Q: What does r²SCAN+rVV10 give for B2AsP (space group Pna21)?
A: The density is 4.21 g/cm^3, the formation energy ΔE_cp relative to the most competing phases is 20 meV per atom and the cohesive energy (E_coh) is 5.09 eV atom⁻¹.

Task: estimate the RPBE result for the (110) surface of Li₄CaZn (space group Cmmm) (remark: on the LiCa side of (110), next to Ca, Li and Zn).
Answer: RPBE dissociative adsorption energy of N₂ (adjacent fragments) -1.67 eV

Q: What does the study of a defect (r²SCAN, against HSE06's band edges) give for O vacancy in Mg2Zr5O12 (space group P-1)?
A: The energy to form one oxygen vacancy in the most reducing (O-poor) limit, with the Fermi level at the centre of the band gap is -1.93 eV.

Task: estimate the DFT (r2SCAN) result for BaRh₄Al₄ (space group P4/mmm).
Answer: enthalpy of formation -0.85 eV atom⁻¹